Calculated properties

[r2SCAN shifted to the HSE06 gap] tetragonal Rb2AgF6 (space group I4/mmm): calculated onset energy in excess of the band gap Eg = 0.36 eV, photon energy at which the direct absorption coefficient reaches 10 μm⁻¹ = 2.69 eV, α at 589 nm (direct transitions only) = 0.034 per μm, ideal solar conversion efficiency of a 0.5 micron thick PV cell without phonon-assisted absorption = 7.9 %
[r²SCAN] trigonal AgZnInF6 (space group P-31c): electric field gradient (EFG) Vzz at silver nuclei = 0.53 ×10²¹ V/m², η of the EFG at Ag = 0.00, electric field gradient (EFG) Vzz at zinc nuclei = 1.41 ×10²¹ V/m², η of the EFG at Zn = 0.00, absolute value of the nuclear quadrupole coupling constant of zinc = 4.15 MHz, highest NQR transition frequency for Zn = 1.24 MHz
[r²SCAN] Bi12TiO20 (space group I23): mean Bader charge on bismuth atoms = 1.89 e, mean Bader charge on titanium atoms = 2.18 e, mean Bader charge on oxygen atoms = -1.24 e
[r²SCAN] orthorhombic SrAgZn2Al (space group Imm2): nearest-neighbour spacing d(Zn–Zn) = 2.56 Å, distance between the nearest zinc and aluminum atoms = 2.59 Å, distance between the nearest silver and aluminum atoms = 2.64 Å, distance between the nearest strontium and zinc atoms = 3.36 Å
[r2SCAN+U] Rb3CoF6 (space group P-1): mean atomic volume = 18 Å³/atom
[r2SCAN+rVV10] tetragonal C20H20CuF6N4P (space group I-4): distance to the convex hull = 195 meV per atom, cohesive energy = 4.90 eV per atom, ρ_calc = 1.72 g/cm3
[r2SCAN+U] monoclinic K2Co2PdO6 (space group C2/m): calculated VBM–CBM gap = 2.2 eV
[r²SCAN] Ir2FeSi (space group P4/mmm): bare intraband plasma frequency ħω_p = 4.98 eV, minimum Drude plasma frequency over polarization directions = 2.07 eV, solar energy absorption of an opaque layer = 42 %, luminous transmittance of a 10 nm thick film = 24 %, width of the energy range where the principal components of Re ε differ in sign = 0.41 eV, interband ε2 averaged over 800–2500 nm = 33
[r²SCAN] orthorhombic BaCaSn (space group Pnma): first-order pressure coefficient of the electronic gap = -30.8 meV/GPa, calculated dE_g/d ln V = 0.91 eV, calculated logarithmic volume derivative of the minimum direct bandgap = 1.03 eV, incompressibility K = 29.6 GPa
[r²SCAN] CeMnON (space group Pmc21): absolute value of the nuclear quadrupole coupling constant of oxygen = 2.34 MHz, highest NQR transition frequency for O = 0.672 MHz, electric field gradient (EFG) Vzz at nitrogen nuclei = 1.06 ×10²¹ V/m², η of the EFG at N = 0.52, absolute value of the nuclear quadrupole coupling constant of nitrogen = 0.525 MHz, highest NQR transition frequency for N = 0.462 MHz
[r²SCAN] trigonal Zr2In9 (space group P-3m1): modulus of rigidity = 26.3 GPa, Young's modulus = 69.2 GPa, Poisson's coefficient ν = 0.32, ρ_calc = 7.62 g/cm3, incompressibility K = 60.6 GPa, A^U = 0.24
[r²SCAN] orthorhombic Y2Co5Zn5 (space group Pmmm): net magnetization = 0.44 T, spin polarization at the Fermi level = -17 %
[r²SCAN] monoclinic KCuPO4 (space group P21): magnetic moment per atom = 0.0 μB/atom
[r2SCAN+rVV10] triclinic Rb4SnGeTe6 (space group P1): mean Bader charge on rubidium atoms = 0.80 e, mean Bader charge on tin atoms = 0.79 e, mean Bader charge on germanium atoms = 0.47 e, mean Bader charge on tellurium atoms = -0.74 e
[r2SCAN+U] tetragonal Cs2AgCuF6 (space group I4/mmm): largest sphere-integrated spin magnetic moment = 0.78 Bohr magnetons
[r2SCAN+rVV10] tetragonal Cs3In2Br7 (space group I4/mmm): formation energy per atom = -1.5 eV per atom
[r²SCAN] orthorhombic Fe6PdPt5 (space group Immm): density of states at the Fermi level = 0.62 per eV per atom
[r²SCAN] TaPd6Ag3 (space group P21/m): average Bader volume per Ta atom = 12.7 Å³, average Bader volume per Pd atom = 16.4 Å³, average Bader volume per Ag atom = 16.0 Å³
[r²SCAN] monoclinic Ba2InSn2 (space group C2/m), tin-119 Mössbauer spectra: ⟨δ⟩ relative to CaSnO3 or SnO2 = 2.12 mm/s
[r²SCAN] Fe5NiPt4 (space group Pmmm): logarithmic derivative of the magnetic moment with respect to volume = 0.38, incompressibility K = 213 GPa
[r²SCAN] Sc4Mg3In (space group R-3m): Im ε_inter at ħω = 0.5 eV = 32, Im ε_inter at ħω = 0.75 eV = 22, Im ε_inter at ħω = 1 eV = 21, Im ε_inter at ħω = 1.25 eV = 26, Im ε_inter at ħω = 1.5 eV = 27, Im ε_inter at ħω = 2 eV = 16
[r²SCAN] MgRh3Si7 (space group R-3c): ρλ product along the least favorable axis = 28.0 ×10⁻¹⁶ Ω m²
[r²SCAN] trigonal BaGaNpO6 (space group P312): electron density-of-states effective mass = 17 mₑ, 300 K effective density of conduction-band states NC = 1.7e+21 cm⁻³, energy separation between the two lowest conduction bands = 0.69 eV, effective mass of holes = 4.7 mₑ, density of states effective mass of holes = 4.4 mₑ, VB effective density of states at 300 K = 2.3e+20 cm⁻³
[r²SCAN] Dion–Jacobson layered perovskite CsBa2Nb3O10: modulus of rigidity = 50.7 GPa, Young's modulus = 129 GPa, Poisson's coefficient ν = 0.27, ρ_calc = 5.63 g/cm3, incompressibility K = 82.5 GPa, A^U = 2.1
[r²SCAN] rhombohedral KZnBe2F8 (space group R-3): mean atomic volume = 12 Å³/atom
[HSE06] Tl2Cu3RhF12 (space group C2/m): calculated VBM–CBM gap = 1.6 eV
[r2SCAN+rVV10] orthorhombic Ag2SbSe2S (space group Cmc21): ρ_calc = 5.95 g/cm3
[r²SCAN] hexagonal La2Ru3Al (space group P63/mmc): mean atomic volume = 19 Å³/atom
[r²SCAN] Sc2AuAlC (space group P4/mmm): absorption cross section per unit volume of a small sphere in water from 400 to 700 nm = 20 μm²/μm³, absorption cross section per unit volume of a small sphere in water from 700 to 1350 nm = 7.4 μm²/μm³
[r2SCAN+rVV10] C6H8K2O8 (space group P21/c): conduction-band effective mass along b = 20 mₑ, effective mass of electrons at an angle of 18° to [10−1] = 34 mₑ, effective mass of electrons at an angle of 31° to [101] = 38 mₑ
[r2SCAN+rVV10] La6FeTe2 (space group P-62m): distance between the nearest lanthanum and iron atoms = 2.95 Å, distance between the nearest lanthanum and tellurium atoms = 3.35 Å
[r2SCAN+rVV10] orthorhombic Ba3CeTe7 (space group Imm2): calculated direct band gap = 0.49 eV, calculated electronic band gap Eg with SOC included = 0.44 eV